crystal; space group; case; functional; remark; result
tin antimonide; Pmna, no. 53; under biaxial strain of -1% in the (001) plane; DFT (PBE); doubtful: the k-mesh, or the interpolation on it, may be too coarse; density of states within about 0.2 eV of the Fermi energy 0.551 states/eV per atom
barium monogermanide; Cmcm, no. 63; under uniaxial strain of +1% in the [001] direction; DFT (PBE); -; "DOS at E_F 0.326 states/eV per atom; uniaxial stress (+ tensile, − compressive) 0.546 GPa"